Simulation summary

According to r2SCAN, Ge_P in monoclinic ordered AlP0.5As0.5 (C2/m, No. 12) (1 out of 12) has an a of 13.23 angstrom, a unit-cell parameter b of 3.690 angstrom, a unit-cell parameter c of 6.397 angstrom, a ⟨d⟩ from the doped site to its 6 NNs of 2.610 angstrom and a volume change per atom of 0.715 %.